DFT results

ordered Mg0.2Hg0.8S0.2Se0.2Te0.6 [Cm, monoclinic] | r²SCAN | mass density 6.975 g/cc | mean nearest-neighbour distance 2.680 angstrom | lattice constant a 23.24 angstrom | unit-cell edge length b 4.470 angstrom | c lattice constant 6.279 angstrom | angle between the a and c axes of the conventional cell 105.4 °
Sn2Zn2SSe3 [R3m] | r²SCAN | mass density 4.610 g/cc | mean nearest-neighbour distance 2.541 angstrom | lattice constant a 3.935 angstrom | c lattice constant 51.33 angstrom | average Sn-site bond length (4 nearest neighbors) 2.994 angstrom
SbAsO4 [I41/a, tetragonal] | HSE06 | mass density 5.968 g/cc | mean nearest-neighbour distance 1.808 angstrom | lattice constant a 5.025 angstrom | average Sb-site bond length (8 nearest neighbors) 2.411 angstrom
ordered ZnIn1.5Ga0.5O4 [R-3m, rhombohedral] | r²SCAN | mass density 6.593 g/cc | mean nearest-neighbour distance 2.040 angstrom | lattice constant a 6.239 angstrom | c lattice constant 15.08 angstrom | average Zn-site bond length (4 nearest neighbors) 2.020 angstrom
BiSb3S4F4 [Pm, monoclinic] | r2SCAN+D3(BJ) | mass density 5.769 g/cc | mean nearest-neighbour distance 2.402 angstrom | lattice constant a 6.810 angstrom | unit-cell edge length b 3.809 angstrom | c lattice constant 8.637 angstrom | angle between the a and c axes of the conventional cell 90.30 °
ZrNiCuIn [F-43m, cubic] | r²SCAN | mass density 8.630 g/cc | mean nearest-neighbour distance 2.737 angstrom | lattice constant a 6.322 angstrom | average Zr-site bond length (8 nearest neighbors) 2.737 angstrom
Be4ZnCd3Se8 [P1] | r²SCAN | mass density 5.141 g/cc | mean nearest-neighbour distance 2.328 angstrom | lattice constant a 6.461 angstrom | unit-cell edge length b 6.741 angstrom | c lattice constant 7.939 angstrom | avg. distance from Zn to its 4 NNs 2.483 angstrom
In4BN2Sb3 [R3m, rhombohedral] | r²SCAN | mass density 6.289 g/cc | mean nearest-neighbour distance 2.282 angstrom | lattice constant a 3.425 angstrom | c lattice constant 67.33 angstrom | average distance from the B site to its first coordination shell 1.438 angstrom
TaSiC2 [Pmn21, orthorhombic] | r²SCAN | mass density 7.966 g/cc | mean nearest-neighbour distance 1.935 angstrom | lattice constant a 3.189 angstrom | unit-cell edge length b 6.790 angstrom | c lattice constant 4.487 angstrom | average Ta-site bond length (4 nearest neighbors) 2.096 angstrom
AgZn2I5 [P1, triclinic] | r²SCAN | mass density 4.719 g/cc | mean nearest-neighbour distance 2.617 angstrom | lattice constant a 6.828 angstrom | unit-cell edge length b 7.160 angstrom | c lattice constant 7.818 angstrom | avg. distance from Zn to its 4 NNs 2.635 angstrom
LiInSn2O6 [R3, rhombohedral] | r²SCAN | mass density 6.471 g/cc | mean nearest-neighbour distance 2.051 angstrom | lattice constant a 5.347 angstrom | c lattice constant 14.15 angstrom | average In-site bond length (6 nearest neighbors) 2.184 angstrom
Hf2Al [P63/mmc, hexagonal] | r²SCAN | mass density 10.77 g/cc | mean nearest-neighbour distance 2.836 angstrom | lattice constant a 4.818 angstrom | c lattice constant 5.888 angstrom | average distance from the Hf site to its first coordination shell 3.071 angstrom; vs experiment: Hf2Al (I4/mcm): density 10.283 g/cm³ (X-ray)
AlScGa [P63/mmc, hexagonal] | r²SCAN | mass density 4.391 g/cc | mean nearest-neighbour distance 2.743 angstrom | lattice constant a 4.671 angstrom | c lattice constant 5.670 angstrom | average Al-site bond length (14 nearest neighbors) 3.017 angstrom
Sr2Li2SSeF2 [P4mm, tetragonal] | r²SCAN | mass density 3.842 g/cc | mean nearest-neighbour distance 2.478 angstrom | lattice constant a 4.043 angstrom | c lattice constant 8.942 angstrom | average Li-site bond length (8 nearest neighbors) 2.683 angstrom
Hf2SiS6 [P-31m, trigonal] | r2SCAN+D3(BJ) | mass density 5.000 g/cc | mean nearest-neighbour distance 2.378 angstrom | lattice constant a 6.130 angstrom | c lattice constant 5.892 angstrom | avg. distance from Si to its 6 NNs 2.335 angstrom | avg. distance from Hf to its 6 NNs 2.530 angstrom
Pb2Sn2HgSe5 [Cm, monoclinic] | r²SCAN | mass density 7.257 g/cc | mean nearest-neighbour distance 2.773 angstrom | lattice constant a 7.586 angstrom | unit-cell edge length b 4.334 angstrom | c lattice constant 17.38 angstrom | angle between the a and c axes of the conventional cell 92.44 °
rock salt gallium phosphide [Fm-3m, cubic] | r²SCAN | mass density 4.987 g/cc | mean nearest-neighbour distance 2.559 angstrom | lattice constant a 5.119 angstrom | average P-site bond length (6 nearest neighbors) 2.559 angstrom; vs experiment: GaP (zincblende, F-43m): density 4138 kg/m³ (298 K)
ScGe2InSe5 [P3m1, trigonal] | r2SCAN+rVV10 | mass density 5.253 g/cc | mean nearest-neighbour distance 2.630 angstrom | lattice constant a 3.841 angstrom | c lattice constant 17.31 angstrom | average In-site bond length (6 nearest neighbors) 2.788 angstrom
Zr5Nb [C2/m, monoclinic] | r²SCAN | mass density 6.831 g/cc | mean nearest-neighbour distance 2.947 angstrom | lattice constant a 11.09 angstrom | unit-cell edge length b 3.535 angstrom | c lattice constant 7.215 angstrom | angle between the a and c axes of the conventional cell 109.4 °
ordered Ba0.75Ca0.25HN [I4mm, tetragonal] | r²SCAN | mass density 4.400 g/cc | mean nearest-neighbour distance 1.513 angstrom | lattice constant a 5.571 angstrom | c lattice constant 12.46 angstrom | avg. distance from Ba to its 10 NNs 2.807 angstrom | avg. distance from Ca to its 10 NNs 2.745 angstrom
Li3SbSe2S2 [Fmm2] | HSE06 | mass density 3.224 g/cc | mean nearest-neighbour distance 2.423 angstrom | lattice constant a 8.180 angstrom | unit-cell edge length b 8.230 angstrom | c lattice constant 11.16 angstrom | avg. distance from S to its 4 NNs 2.430 angstrom
ZrPtSi2 [R-3m, rhombohedral] | r²SCAN | mass density 8.658 g/cc | mean nearest-neighbour distance 2.529 angstrom | lattice constant a 3.975 angstrom | c lattice constant 14.40 angstrom | average Pt-site bond length (6 nearest neighbors) 2.451 angstrom
BaRu2AsP [I4mm, tetragonal] | r²SCAN | mass density 7.148 g/cc | mean nearest-neighbour distance 2.559 angstrom | lattice constant a 4.090 angstrom | c lattice constant 12.37 angstrom | average Ru-site bond length (4 nearest neighbors) 2.365 angstrom
Pb3GeO6 [R-3] | r²SCAN | mass density 9.926 g/cc | mean nearest-neighbour distance 2.074 angstrom | lattice constant a 5.801 angstrom | c lattice constant 13.61 angstrom | average Ge-site bond length (6 nearest neighbors) 1.917 angstrom